[MEAM (force field)] NiFeCo6 (Cmmm): G_VRH = 81.48 GPa, polycrystalline Young's modulus (Hill) = 215.5 GPa, VRH Poisson's ratio = 0.322, longitudinal acoustic velocity (polycrystalline average) = 5.972 km s⁻¹, transverse wave speed cT in a polycrystalline solid = 3.058 km s⁻¹, Debye temperature from elastic constants = 456.5 K
[PET-OMat-S (machine-learned potential)] Pd2Pb (P63/mmc, no. 194): G_VRH = 13.30 GPa, polycrystalline Young's modulus (Hill) = 38.38 GPa, C11 = 141.7 GPa, C12 = 123.5 GPa, C13 = 73.10 GPa, C33 = 181.8 GPa
[MACE-MPA-0 (machine-learned potential)] lithium bismuthate (R3c, no. 161): G_VRH = 50.31 GPa, polycrystalline Young's modulus (Hill) = 124.9 GPa, C11 = 143.3 GPa, C12 = 41.22 GPa, C13 = 50.01 GPa, C33 = 155.3 GPa
[r2SCAN] CrPt9Cu2 (P4/mmm, no. 123) (remark: doubtful): G_VRH = 83.00 GPa, polycrystalline Young's modulus (Hill) = 223.4 GPa, C11 = 320.7 GPa, C12 = 205.8 GPa, C13 = 199.9 GPa, C33 = 320.1 GPa
[PET-MAD-S 1.6 (machine-learned potential)] MgZrCd (P4/nmm) (remark: doubtful: it relaxed to a cell whose proportions differ from the given one's by over 8%): G_VRH = 18.72 GPa, polycrystalline Young's modulus (Hill) = 50.91 GPa, C11 = 88.60 GPa, C12 = 33.88 GPa, C13 = 59.61 GPa, C33 = 60.91 GPa
[PET-OMat-S (machine-learned potential)] Ce2S2Te (P-3m1): G_VRH = 20.87 GPa, polycrystalline Young's modulus (Hill) = 54.63 GPa, C11 = 71.47 GPa, C12 = 40.02 GPa, C13 = 32.34 GPa, C33 = 76.45 GPa
[PET-MAD-S 1.6 (machine-learned potential)] TaTi2Mo3 (I4/mmm, no. 139): G_VRH = 41.29 GPa, polycrystalline Young's modulus (Hill) = 114.5 GPa, C11 = 223.6 GPa, C12 = 148.7 GPa, C13 = 133.6 GPa, C33 = 236.2 GPa
[MACE-MPA-0 (machine-learned potential)] ZrCd3 (Pm-3m): G_VRH = 41.32 GPa, polycrystalline Young's modulus (Hill) = 103.5 GPa, C11 = 105.2 GPa, C12 = 51.64 GPa, C44 = 55.24 GPa, VRH Poisson's ratio = 0.252